First-principles data

Crystal & Space group & System & Method & Remark & Result \\
\hline
GaN & P63mc & Ge on N's site at the inversion domain boundary of the type IDB* on (10-10), charge -1 & HSE06 on r2SCAN geometries & not checked against measurements & segregation energy (on the site nearest the fault plane, negative if bound) 0.241 eV; segregation energy (on the lowest site near the fault, negative if bound) -0.013 eV \\
gaseous Ir(Me-amd)(CO) & - & name: carbonyl(N,N'-dimethylacetamidinato)iridium & ωB97M-V//ωB97X-D3(BJ) & - & Ir 6s share of the extra electron's orbital in the rearranged anion 46 %; Ir 5d share of the extra electron's orbital in the rearranged anion 45 %; root-mean-square radius of the extra electron's orbital in the rearranged anion 1.7 Å \\
transfer of one chlorine atom from adsorbed MoO$_2$(NH$_3$)Cl to the Mo/N-terminated β-Mo$_2$N(001) surface to leave adsorbed MoO$_2$(NH$_3$) & - & - & optB88-vdW//rev-vdW-DF2 & the same calculation in rev-vdW-DF2 missed its lab check; the barrier may be too low, as DFT didn't follow the whole path & activation barrier from the adsorbed reactant 0.44 eV \\
intermetallic Al$_2$Ti & #65 & randomly distributed Al_Ti substitutional defects, 6.2 per 100 lattice sites, or 19% of the Ti sites & DFT-PBEsol & - & typical distance from Ti to the nearest Ti 2.97 Å; typical distance from Ti to the nearest Al 2.72 Å; typical distance from Al to the nearest Al 2.76 Å \\
trinickel aluminide (Ni$_3$Al) & #221 & interstitial chlorine ($\mathrm{Cl_{i}}$), most stable site, Cl next to 6 Ni & DFT (r2SCAN) & run without spin, though r2SCAN would give the crystal moments & Bader charge of Cl -0.72 e; Bader volume of Cl 11.7 Å³ \\
methyl-terminated amorphous SiO$_2$ with residual OH (2.8 Si-CH$_3$ and 1.4 OH per nm²), a model of SiOCH & - & reaction O-H* + RuCp2 → O-Ru(C5H5)* + CpH (RuCp2 = bis(cyclopentadienyl)ruthenium) at a full inhibitor layer of (dimethylamino)trimethylsilane (bound by SiMe3(NMe2) + H* → SiC3H9* + C2H7N; 0.7 per nm²), 1.45 nm² cell & r2SCAN+rVV10 & not checked against measurements; one patch of a glass that a learned potential made; the slab may have a lower form & transition-state energy (relative to the separated reactants) 1.92 eV; activation barrier (from the adsorbed state) 2.53 eV; shift of the transition-state energy by the inhibitor (inhibited less uninhibited surface, each at its best site) 0.57 eV; reaction energy (from the separated reactants to the adsorbed products) 1.07 eV; reaction energy (from the separated reactants to the separated products) 2.59 eV \\
amorphous ternary oxide containing indium and gallium in a mole ratio of 3 to 1 & - & In atom (bonded to 6 O; 3.25 Å from the defect) at an O vacancy holding two H (charge +2; as one H on metal and a hydroxyl; the missing O was bonded to 2 In and 2 Ga; nearest metals Ga at 2.0 Å, In at 2.2 Å, Ga at 2.2 Å, In at 2.7 Å and Ga at 3.4 Å) & HSE06 on r2SCAN geometries & such values missed their lab check, which had only other elements; a learned potential made the glass & quadrupole coupling C_Q of ¹¹⁵In 121 MHz \\
intermetallic CuAl & #12 & copper-site titanium ($\mathrm{Ti_{Cu}}$), the 4i Cu site whose nearest neighbor is Al at 2.38 Å, cell with β = 125° & DFT (r2SCAN) & not checked against measurements & formation energy relative to that of Ti's most stable site (extreme Cu-rich limit, where a native defect costs no energy) 0.90 eV; formation energy relative to that of Ti's most stable site (extreme Al-rich limit, where a native defect costs no energy) 0.42 eV; formation energy relative to that of Ti's most stable site (chemical potentials midway between their two extremes) 0.45 eV \\
the gas-phase ion-pair formation e⁻ + In(iPr)3 → In(iPr)2⁺ + iPr⁻ + e⁻ & - & - & B2GP-PLYP-D3(BJ)//ωB97X-D3(BJ) & not checked against measurements & thermochemical threshold energy at 0 K 8.04 eV \\
two-atom system of uncharged C and Ru in free space & - & lowest electronic state found, classical scattering by the repulsive part of the potential, by centre-of-mass energy & scalar-relativistic CCSD(T) & not checked against measurements & momentum-transfer cross section (at 100 eV) 2.30 Å²; momentum-transfer cross section (at 300 eV) 1.43 Å²; momentum-transfer cross section (at 1000 eV) 0.686 Å²; momentum-transfer cross section (at 3000 eV) 0.302 Å² \\
TbScO$_3$ perovskite & - & stress-free, space group Pnma, pseudocubic axes a ≤ b ≤ c, single domain at 0 K and fixed strain & r2SCAN+rVV10 with PBEsol's Born charges and ε∞ & not checked against measurements & permittivity between fields of ±1 MV/cm (along c) 28.4; polarization induced by 1 MV/cm (along c) 2.42 μC/cm²; energy density stored at 1 MV/cm (along c) 1.19 J/cm³ \\
amorphous Si-O-C network in which 9% of the atoms are C and none are H (model stoichiometry Si$_{42}$C$_{10}$O$_{64}$) & - & one H2O molecule, at one cell's lowest site, centred 2.31 Å from the nearest atom of the undisturbed glass, closest contact H to O 1.82 Å, at rest & r2SCAN+rVV10 & the glass is a bond-switching model; for the intact gas, which may also react with the glass & harmonic wavenumber of the guest with the glass held still (7th highest mode) 310 cm-1; harmonic wavenumber of the guest with the glass held still (8th highest mode) 290 cm-1; harmonic wavenumber of the guest with the glass held still (9th highest mode) 250 cm-1 \\
monoclinic HfO2 & P21/c & interstitial O, net spin 0 μB at charge 0 and 1 μB at charge -1 & DD-r2SCAN & a lower electronic state was found; one charge is never the lowest (negative U); such values missed their lab check & relaxation energy (charge 0, from the geometry of charge -1) 3.04 eV \\
two-atom system of uncharged He and Ag in free space & - & lowest electronic state found, spin-unrestricted & scalar-relativistic r2SCAN & - & expectation value of S² (0.7 Å apart) 0.75; expectation value of S² (0.8 Å apart) 0.75; expectation value of S² (0.9 Å apart) 0.75; expectation value of S² (1 Å apart) 0.75; expectation value of S² (1.1 Å apart) 0.75; expectation value of S² (1.2 Å apart) 0.75 \\
a Si dangling bond (backed by two Ge and one Si) near the interface of HfO2/SiO2 on Si0.75Ge0.25(001) strained to Si & - & 0.6 Å into the Si0.75Ge0.25 from interface 4, the lower (001) face of Si0.75Ge0.25 against SiO2, total charge 0, reaction: Si-H + NH3 → Si-NH2 + H2 & HISS & one path at one site in one model; the bonds that change differ from those named; an end point may not be fully relaxed; more than one step, with one saddle converged; not checked against measurements & energy of the transition state relative to the neutral passivated site alone and NH3 in the gas 2.14 eV \\
(010)-oriented β-Ga$_2$O$_3$ with a hydroxylated surface (terminal OH: 5.8 × 10¹⁴ cm⁻², bridging OH: 5.8 × 10¹⁴ cm⁻²) & - & C atom (in C2H5S; bonded to 2 H, C and S) of the adsorbed product of the step OH* + EtSH → SEt* + H2O, coverage 0.73 per nm² & r2SCAN on r2SCAN+rVV10 geometries & the product may have lower forms & Bader charge of C (ground state) -0.08 e; Bader charge of C (with the core hole, counting its charge) -1.09 e; adsorbate's gain of Bader electrons with the core hole (which overstates the charge transfer) 0.20 \\
amorphous InGaZnO4 of low density (5.53 g/cm³) & - & O atom (neighbours Ga at 1.82 Å (which has 4 O), In at 2.16 Å (6 O), In at 2.28 Å (4 O); 2.71 Å from the defect) at interstitial H (charge -1; as H on metal; nearest metals In at 1.7 Å, Ga at 2.9 Å, In at 2.9 Å, Ga at 3.4 Å and Ga at 3.5 Å) & DFT (r2SCAN) & such values missed their lab check; a learned potential made the glass; usually not the lowest form at this charge; includes a lasting rearrangement of the glass & quadrupole coupling C_Q of ¹⁷O 5.62 MHz; field-gradient asymmetry η 0.56 \\
polar orthorhombic (Pca21) Hf0.5Zr0.5O2 with Sc on 6.25% of the cation sites and compensating vacancies on 1.56% of the O sites & - & (001) film at -2% biaxial strain, one quasi-random Hf15Zr15Sc2O63 cell, uniform polarization reversal with the polar and spacer layers swapping roles & DFT (LDA) & the same calculation in r2SCAN+rVV10 missed its lab check; real films switch at far lower fields & intrinsic coercive field from the path's steepest slope (forward) 10.2 MV/cm; intrinsic coercive field from the path's steepest slope (backward) 9.6 MV/cm \\
Sc segregated at the Σ5 (210)[001] symmetric tilt grain boundary in fcc Rh & - & one solute atom per 0.81 nm² & RPBE & the same calculation in r2SCAN missed its lab check & segregation energy from a substitutional site in bulk Rh (negative if bound) (most stable site) -0.56 eV \\
alpha-tin monoxide & #129 & interstitial gold ($\mathrm{Au_{i}}$) & hybrid DFT (HSE06) & a lower state may be missing; a further charge may be stable; this method missed its lab check & highest stable charge 1 e; lowest stable charge 0.00 e \\
an adlayer of atomic P on Ir(111) & - & 1.03 nm² cell & RPBE//rev-vdW-DF2 & - & mean formation energy per adsorbate (13.6 per nm², against PH3(g) and H2(g)) -0.72 eV; mean formation energy per adsorbate (15.5 per nm², against PH3(g) and H2(g)) -0.51 eV; mean formation energy per adsorbate (17.4 per nm², against PH3(g) and H2(g)) -0.32 eV \\
H-passivated Si$_{0.5}$Ge$_{0.5}$(100)-2×1 (1 H/dimer atom) at an added O coverage of 3.3 atoms nm⁻² & - & reaction O(g) → O(surface), 1.23 nm² cell & rev-vdW-DF2//r2SCAN+rVV10 & r2SCAN+rVV10 missed its lab check on metals; a rebuilt layer, which a real surface needn't reach; one random arrangement of the alloy & mean reaction energy (from zero up to this coverage) -6.74 eV \\
anion fragmentation (MoF$_2$(OH)⁻ → MoF$_2$ + OH⁻, gas phase) & - & - & ωB97M-V//ωB97X-D3(BJ) & not checked against measurements; a ground state's spin is unsure & dissociation energy at 0 K 3.69 eV \\
magnesium- and tantalum-codoped wurtzite AlN, with 25% and 12.5% of cation sites occupied, respectively & - & (0001) film at +2% biaxial strain, one quasi-random Al30Mg12Ta6N48 cell, uniform polarization reversal through the layered hexagonal structure & DFT-PBEsol & not checked against measurements & switching barrier 78.1 meV per formula unit; energy of the reversed state relative to the start, with the dopants left in place -0.8 meV per formula unit; spontaneous polarization (half the charge switched along c) 107.7 μC/cm² \\
ferroelectric lithium niobate & #161 & niobium-site sodium ($\mathrm{Na_{Nb}}$) & hybrid DFT (HSE06) & this charge state isn't settled & distance from the Na atom to its nearest neighbour, O (charge 0) 2.09 Å; displacement of the Na atom from the lattice site (charge 0) 0.49 Å; distance from the Na atom to its nearest neighbour, O (charge -4) 2.18 Å; displacement of the Na atom from the lattice site (charge -4) 0.04 Å \\
NiAl & Pm-3m & (2 -1 1) surface, unreconstructed, vicinal to Al-ended (100), lowest-energy edge termination in PBEsol at midway chemical potentials, whose least coordinated atom is Al with 6 neighbours, stoichiometric & LDA on rescaled PBEsol geometries & not checked against measurements & surface energy (chemical potentials midway between the pure elements' limits) 2.2 J/m² \\
4H-SiC & P63mc & Li on C's site, 4H polytype, quasi-cubic (k) C site, charge -1, Li relaxed off the site, like an interstitial beside a vacancy & hybrid DFT (HSE06) & from a small supercell, whose images affect the defect strongly & distance from Li to C (the nearest C among the neighbors of Li and of its starting site) 1.99 Å; stretching force constant between Li and C (the nearest C among the neighbors of Li and of its starting site) 3.0 eV/Å²; distance from Li to C (the 2nd to 3rd nearest C among the neighbors of Li and of its starting site) 2.03 Å; stretching force constant between Li and C (the 2nd to 3rd nearest C among the neighbors of Li and of its starting site) 2.1 eV/Å²; distance from Li to Si (the 2 nearest Si among the neighbors of Li and of its starting site) 2.16 Å; stretching force constant between Li and Si (the 2 nearest Si among the neighbors of Li and of its starting site) 6.3 eV/Å² \\
Si2N2O & Cmc21 & Li migration by the interstitial mechanism, path: the lowest for long-range travel along one line, charge +1 & DFT-PBEsol & not checked against measurements & migration barrier 0.15 eV; migration volume (positive if pressure raises the barrier) 6.0 Å³; slope of the migration barrier with tensile biaxial strain in the (001) plane -69 meV/%; slope of the migration barrier with tensile strain under uniaxial stress along [100] 7 meV/% \\
oxygen vacancy in amorphous mixed In–Zn oxide, metal ratio In:Zn = 1:5 & - & 150-atom sample no. 4 & hybrid DFT (HSE06) & a learned potential made the glass; not checked against measurements; the highest saddle's energy is only estimated & long-range migration barrier from the deepest site (charge +2) 1.21 eV \\
3C polytype of SiC (F-43m) in which antimony substitutes for 1.56% of the carbon atoms (7.6×10²⁰ dopants per cm³) & - & periodic array of neutral dopants, at the undoped r2SCAN lattice, no spin-orbit coupling & HSE06 on r2SCAN geometries & this method missed its lab check & optical effective mass (undoped host with as many electrons in rigid bands) 0.335 m_e; unscreened plasma energy (undoped host with as many electrons in rigid bands) 1.76 eV \\
the gas-phase dissociation ReO2(OMe)⁻ → ReO(OMe) + O⁻ & - & - & ωB97M-V//ωB97X-D3(BJ) & not checked against measurements & dissociation energy at 0 K 6.99 eV \\
perovskite SrTiO3 & - & (111) film clamped to the lattice of SrVO3, space group P-1 & r2SCAN+rVV10 & not checked against measurements & effective coordination number of Ti 6; largest displacement of Ti from its ideal site 0.00 Å; largest displacement of O from its ideal site 0.18 Å \\